TiIn2 (Cmmm), (100) surface, 8.5 Å film / v2-sregTM / E_vac − EF 4.3 eV
Al3PdY3Si2, (10-10) film, thickness t ≈ 12 Å (ordered-cell indices) / PBEsol / E_vac − EF 3.0 eV
Ag5Pt2 (C2/m, No. 12), (100) facet, 8.9 Å thick layer / vdW-DF2 / E_vac − EF 5.4 eV
RhRu5 (Cm, No. 8), (010) facet, 8.1 Å thick layer / HSE06 / E_vac − EF 4.3 eV
In2Ti3, (10-11) film, roughly 8 Å in thickness, a {411} face of the cubic parent, outermost indium substituted with cadmium / PBEsol+SOC / E_vac − EF 4.1 eV
Ga2Pt4Ca3 (C2/m, No. 12), (110) facet, 7.8 Å thick layer / r2SCAN+SOC / E_vac − EF 3.4 eV
Hf2Zr2S5Te3, P substituting for S (site 3 of 5) in a sheet, 1 in 15 / PBEsol (remark: doubtful) / E_vac − EF 5.3 eV
VScB4, (11-20) film, thickness ≈ 8 Å, Ti substituted for the outermost Sc / HSE06 / E_vac − EF 5.1 eV
Y2Mg4Ca3, (0001) film, around 10 Å in thickness, indices relative to the ordered structure's axes, outermost Ca exchanged for Sr / PBEsol / E_vac − EF 2.2 eV
TaRh2Ni (I4/mmm), (100) surface, 7.7 Å film / PBEsol / E_vac − EF 4.7 eV
AuSrBa4 (P21/m, No. 11), (110) facet, 10.6 Å thick layer / PBEsol / E_vac − EF 2.4 eV
Ni4Pd3Pt (I4/mmm, No. 139), (100) facet, 3.8 Å thick layer / optB86b-vdW+SOC / E_vac − EF 5.3 eV
Ir (R-3m, No. 166), (0001) facet, 13.3 Å thick layer / vdW-DF-C09 / E_vac − EF 5.6 eV; vs measured: Ir (Fm-3m): work function 5.3 eV (polycrystal, Richardson value with fitted prefactor, thermionic emission)
Cr2Mo (P63/mmc, No. 194), (10-10) facet, 4.1 Å thick layer / TM / E_vac − EF 4.5 eV
Mg2Ga (P63/mmc), (0001) surface, 7.2 Å film / HSE12 / E_vac − EF 3.9 eV
ZrCu2Te3 (C2/m, No. 12), (001) facet, 7.1 Å thick layer / PBEsol / E_vac − EF 4.2 eV